Computed values

DFT-PBEsol gives a neutral S vacancy (site 1 of 3) in a sheet of Hf2PtS3Se3 (27-atom cell) an electron affinity of 5.36 eV.
HSE03 gives the (10-10) surface of Ta2Fe3Co [P63/mmc] (8.1 Å film) (remark: doubtful: it includes the strain energy of another functional's geometry) a surface energy of 2.52 J/m2.
HISS predicts that the (010) facet of InAlBSb3 [#44] (4.2-Å-thick slab) (remark: doubtful: this k-mesh is coarse for a metal) has an ionization energy of 4.99 eV.
DFT-PBEsol gives BaAg2SnTe2SSe [P1] (remark: doubtful: the cell and its end members may not have kept one structure) an energy of mixing from BaAg2SnS3Se and BaAg2SnTe3Se in the P1 structure of 14.21 meV/atom.
DFT-r2SCAN gives a neutral nitrogen interstitial in Zr4InGeN2 [#187] (32-atom supercell, elemental reference states) a defect formation energy of 0.16 eV.
DFT-r2SCAN predicts that Sr6Te3S2Se [#5] (remark: doubtful) has a mean electron mass of 0.39 m_e.
sX-LDA predicts that Pt substituting for Hf in 1T-HfSe2 [P-3m1] (1 in 9) has a calculated widest gap near the Fermi level of 0.799 eV and a calculated gap between filled and empty levels of 0.799 eV. In the lab, HfSe2 (P-3m1) shows a band gap of 1.13 eV (n-type).
DFT-r2SCAN gives the (010) facet of MgVO3 [#63] (10.1-Å-thick slab) a largest spin moment on one atom of 0.802 μB.